Simulation summary

* Sc2ZrAl6 in P6/mmm, neutral Al-on-Sc antisite, 54-atom cell: MS-B86bl density of states within about 0.4 eV of the Fermi level 0.370 states/eV per atom
* Cs2UO2Cl4 in C2/m, N substituting for O, 25% N: PBEsol (remark: doubtful: differences from other cells or methods may come from unequal k-meshes, smearings or other settings) largest spin moment on one atom 0.317 μB
* NbS₃TeW in Pm, monoclinic, neutral Nb-on-W antisite (NbW), 36-atom cell, from the pure elements: r2SCAN-L (remark: doubtful: it includes the strain energy of another functional's geometry) defect formation energy -0.94 eV
* Nb4CuGaC2 in P-6m2: MACE-MPA-0 (machine-learned potential) shear modulus (Hill average) 62.69 GPa, Young's modulus (Hill average) 165.5 GPa, elastic constant C11 238.2 GPa, elastic constant C12 115.4 GPa, elastic constant C13 113.8 GPa, elastic constant C33 220.1 GPa
* Mg₁₂Sc in I4/mmm, tetragonal: PBEsol bulk modulus 39 GPa
* Si2SSe3 in C2/m: HSE06+D3 mean electron mass 0.86 electron masses
* Sn2Si5C in Cm, (010) surface, 7.7 Å film: PBEsol calculated band gap 0.00 eV
* (110)-oriented As₃In₆P₂Sb surface in P2/m, monoclinic, 10.3 Å film: r²SCAN (remark: doubtful: the gap is so narrow that the bands may be crossed or inverted) calculated smallest direct gap 0.144 eV
* CoCuIn₂ in P6/mmm, hexagonal, neutral Cu-on-In antisite (CuIn) (next to 6 Co), 36-atom cell, from the pure elements: LDA (remark: doubtful: it includes the strain energy of another functional's geometry) defect formation energy 1.94 eV
* (110)-oriented GaRh₂Ta surface in P4/mmm, tetragonal, 4.1 Å film: PBEsol work function 4.51 eV
* In₂Ir, film, in (110) orientation,, about 9 Å thick, with Sn for the outermost In: r²SCAN (remark: doubtful) density of states within about 0.2 eV of the Fermi level 0.514 states/eV per atom
* NaPdTl2F6 in I4/mmm: BEEF-vdW density of states within about 0.2 eV of the Fermi level 0.507 states/eV per atom